| crystal | system | theory | remark | Ta 4f7/2 binding energy (referenced to the Fermi level, calibrated to one measured line) [eV] |
|---|---|---|---|---|
| clean c-TaN(100) with a distorted structure | surface Ta atom (bonded to 5 N, and to N of the adsorbate; 0.7 Å below the adsorbate-free surface's top heavy atom) beside intact adsorbed trisilylamine, θ = 0.65 nm⁻² | PBEsol ΔSCF on r2SCAN+rVV10 geometries | its lab check passed, but had no case like this; the thin slab distorts; the surface is metastable, as it has a lower form; the slab is probably too thin, so it may be 0.4 eV off; its calibration, in a metal, may not carry over; at best metastable, as a reacted form is lower; a bond of the surface opens | 23.62 |